r2SCAN+D4 run on Rb₂AgSb (space group No. 63) (remark: doubtful) finished: hole conductivity effective mass (directional harmonic mean) = 2.315 m_e
r2SCAN meta-GGA run on Na₃Sr₃Zn₃BiAs₂ (space group No. 44) (remark: doubtful) finished: hole conductivity effective mass (directional harmonic mean) = 0.226 m_e
GGA-PBEsol run on K₄PtP₂S₈ (space group No. 2) (remark: doubtful) finished: hole conductivity effective mass (directional harmonic mean) = 2.796 m_e
r2SCAN+SOC run on GaAl3P2Sb2 (space group Cm) finished: hole conductivity effective mass (directional harmonic mean) = 0.225 m_e
GGA-PBEsol run on BaCaSn₂Te₄ (space group No. 10) finished: hole conductivity effective mass (directional harmonic mean) = 0.233 m_e, Voigt–Reuss–Hill shear modulus = 21.91 GPa, Young's modulus (Voigt–Reuss–Hill average) = 55.60 GPa, isotropic Poisson ratio (VRH) = 0.269, speed of sound (longitudinal, polycrystalline) = 3.511 km/s
PBEsol+D3(BJ) run on Rb₅BrI₄ (space group No. 139) finished: hole conductivity effective mass (directional harmonic mean) = 1.032 m_e
mBJ run on RbKZn₂F₆ (space group No. 225) (remark: doubtful) finished: hole conductivity effective mass (directional harmonic mean) = 1.422 m_e
r2SCAN+D4 run on Ca3BBiO3 (space group P63/mmc) finished: hole conductivity effective mass (directional harmonic mean) = 0.543 m_e
v2-sregTM run on ScGaSb₂S₆ (space group No. 6) finished: hole conductivity effective mass (directional harmonic mean) = 0.543 m_e
MS-PBEl run on KAlSe2 (space group I-42d) finished: hole conductivity effective mass (directional harmonic mean) = 0.968 m_e
GFN1-xTB (tight binding) run on B₇NAs₆ (space group No. 119) finished: hole conductivity effective mass (directional harmonic mean) = 0.253 m_e
r2SCAN meta-GGA run on Zn₃SnS₄ (space group No. 121) finished: hole conductivity effective mass (directional harmonic mean) = 0.787 m_e
r2SCAN meta-GGA run on SrCaAuP (space group No. 216) finished: hole conductivity effective mass (directional harmonic mean) = 0.160 m_e
GGA-PBEsol run on Cu₂AgAl₃O₆ (space group No. 12) (remark: doubtful: two programs disagree under PBEsol) finished: hole conductivity effective mass (directional harmonic mean) = 1.633 m_e
GGA-PBEsol run on Ag₂SnGeBr₆ (space group No. 146) (remark: doubtful: two programs disagree under PBEsol) finished: hole conductivity effective mass (directional harmonic mean) = 0.664 m_e, polycrystalline shear wave velocity = 0.821 km/s, θD from the mean sound velocity = 90.36 K
r2SCAN meta-GGA run on Zn₂SbBr (space group No. 115) finished: hole conductivity effective mass (directional harmonic mean) = 0.342 m_e
GGA-PBEsol run on KSnH (space group Ama2) finished: hole conductivity effective mass (directional harmonic mean) = 0.421 m_e, Voigt–Reuss–Hill shear modulus = 9.24 GPa, Young's modulus (Voigt–Reuss–Hill average) = 23.24 GPa, isotropic Poisson ratio (VRH) = 0.257, speed of sound (longitudinal, polycrystalline) = 2.927 km/s
HSE06 hybrid DFT run on NaGeNO (space group No. 59) (remark: doubtful) finished: hole conductivity effective mass (directional harmonic mean) = 0.681 m_e
r2SCAN+D3(BJ) run on Au₂SiSe₃ (space group No. 36) finished: hole conductivity effective mass (directional harmonic mean) = 0.670 m_e
DFT-LDA run on TlHSe (space group No. 2) (remark: doubtful: it relaxed to a cell whose proportions differ from the given one's by over 8%) finished: hole conductivity effective mass (directional harmonic mean) = 0.861 m_e, Voigt–Reuss–Hill shear modulus = 10.76 GPa, Young's modulus (Voigt–Reuss–Hill average) = 26.54 GPa, isotropic Poisson ratio (VRH) = 0.233
TASK run on LiHg₂AlSe₄ (space group No. 82) finished: hole conductivity effective mass (directional harmonic mean) = 0.498 m_e
LDA+SOC run on Na2AcYS4 (space group P2/m) finished: hole conductivity effective mass (directional harmonic mean) = 0.723 m_e
r2SCAN+SOC run on RbKPb₂S₃ (space group No. 8) (remark: doubtful) finished: hole conductivity effective mass (directional harmonic mean) = 0.456 m_e
vdW-DF3-opt2 run on Sc2YGaN4 (space group C2/m) finished: hole conductivity effective mass (directional harmonic mean) = 0.443 m_e
r2SCAN meta-GGA run on RbGaGeCl₆ (space group No. 149) (remark: doubtful) finished: hole conductivity effective mass (directional harmonic mean) = 7.295 m_e
GGA-PBEsol run on LiSbSe₂ (space group No. 166) finished: hole conductivity effective mass (directional harmonic mean) = 0.658 m_e, Voigt–Reuss–Hill shear modulus = 26.57 GPa, Young's modulus (Voigt–Reuss–Hill average) = 66.21 GPa, elastic stiffness constant C11 = 90.60 GPa, elastic stiffness constant C12 = 27.05 GPa
rVV10 run on Li₂HfI₆ (space group No. 148) finished: hole conductivity effective mass (directional harmonic mean) = 0.542 m_e, Voigt–Reuss–Hill shear modulus = 9.81 GPa, Young's modulus (Voigt–Reuss–Hill average) = 24.75 GPa, elastic stiffness constant C11 = 36.95 GPa, elastic stiffness constant C12 = 11.95 GPa
BLYP run on CaSc₂TiO₆ (space group No. 148) (remark: doubtful) finished: hole conductivity effective mass (directional harmonic mean) = 1.204 m_e
revTPSS run on CsYRuH₆ (space group No. 216) (remark: doubtful) finished: hole conductivity effective mass (directional harmonic mean) = 6.078 m_e
GLLB-SC run on TiGe₃C₄ (space group No. 156) finished: hole conductivity effective mass (directional harmonic mean) = 0.516 m_e
GGA-PBEsol run on NaLaRuH₆ (space group No. 216) finished: hole conductivity effective mass (directional harmonic mean) = 2.798 m_e, Voigt–Reuss–Hill shear modulus = 36.13 GPa, Young's modulus (Voigt–Reuss–Hill average) = 90.90 GPa, elastic stiffness constant C11 = 114.4 GPa, elastic stiffness constant C12 = 36.70 GPa
HSE06 hybrid DFT run on La₂Ti₂O₇ (space group No. 12) (remark: doubtful) finished: hole conductivity effective mass (directional harmonic mean) = 1.498 m_e